Relaxed structures from a DFT study of the gas-phase protolysis Ta(OH)2I3 + H2O → Ta(OH)3I2 + HI

They can include metastable forms and fragments. Learned potentials proposed many of the starting structures.

A free molecule (2 H, 3 I, 2 O and 1 Ta atoms, singlet), relaxed in ωB97X-D3(BJ):
8
pbc="F F F"
Ta -0.084 -0.248 0.016
I 0.777 2.304 -0.155
I 1.537 -2.287 0.279
I -2.613 -0.92 -0.061
O 0.092 -0.184 -1.852
H 0.34 0.384 -2.585
O -0.111 0.133 1.854
H 0.062 0.819 2.503

A free molecule (3 H, 2 I, 3 O and 1 Ta atoms, singlet), relaxed in ωB97X-D3(BJ):
9
pbc="F F F"
Ta -0.19 -0.111 0.017
I -2.343 -1.208 -1.049
I 0.267 2.57 0.099
O 0.712 0.033 -1.644
H 1.034 0.721 -2.231
O -0.991 0.201 1.689
H -1.248 0.898 2.297
O 1.028 -1.376 0.692
H 1.73 -1.728 0.13

The reactants' complex (4 H, 3 I, 3 O and 1 Ta atoms, singlet), relaxed in ωB97X-D3(BJ):
11
pbc="F F F"
Ta 0.34 -0.28 0.257
I -1.867 -0.809 1.742
I 1.848 0.724 -1.772
I -0.59 -2.115 -1.551
O 0.719 1.229 1.275
H 0.557 2.17 1.384
O 1.539 -1.457 1.025
H 1.78 -2.38 0.896
O -1.217 1.085 -0.799
H -2.103 0.698 -0.711
H -1.009 1.136 -1.746

An intermediate (4 H, 3 I, 3 O and 1 Ta atoms, singlet), relaxed in ωB97X-D3(BJ):
11
pbc="F F F"
Ta -0.424 -0.023 -0.693
I -2.51 -1.485 -0.094
I -0.602 2.634 -0.947
I 2.155 -0.999 2.632
O 1.144 -0.88 -0.398
H 1.661 -1.03 0.484
O -0.503 -0.216 -2.525
H -0.689 0.01 -3.438
O -0.308 0.52 1.37
H 0.432 0.031 1.943
H -0.356 1.439 1.666
